Simulation summary

Formula; Symmetry; Theory; Magnetic moment [μB per atom]
Mg₂Pu; Fd3̄m; HSE06; 2.15